{"formula": "bixbyite In2O3", "case": "Bi replacing In, charge +1, spin 1/2, on the In site with 6 O at a mean 2.19 Å, about C2 symmetry, nucleus: In with 6 O at 2.13 to 2.22 Å, 3.89 Å from the atom with the most spin, mean of 2 alike", "xc": "DFT-HSE06", "NQCC of ¹¹⁵In [MHz]": -102, "EFG asymmetry parameter η": 0.64, "integrated spin magnetization in the atom's Voronoi volume [electrons]": 0.002, "atomic s spin population ρ_s (PAW sphere) [electrons]": 0.001, "N_d↑ − N_d↓ in the atom's PAW sphere [electrons]": 0.001}